Task: estimate the r2SCAN with semicore states result for an O atom (bonded to 2 In, 1 Ga and 1 Zn at 1.86 to 2.24 Å) in amorphous In-Ga-Zn oxide (In:Ga:Zn = 3:1:1) (defect-free, quenched sample 2) (remark: such values missed their lab check; a learned potential made the glass).
Answer: electric quadrupole coupling constant C_Q of the O-17 nucleus -2.23 MHz

Task: estimate the DFT (PBEsol) result for the perovskite polymorph of CaTiO3 ((111) film clamped to the lattice of SrRuO3, space group Pc) (remark: not checked against measurements).
Answer: softest optical mode frequency at Γ (20 atoms per cell, LO-TO splitting not included) 75 1/cm and highest long-wavelength optical phonon frequency (20-atom cell, no longitudinal-transverse splitting) 776 1/cm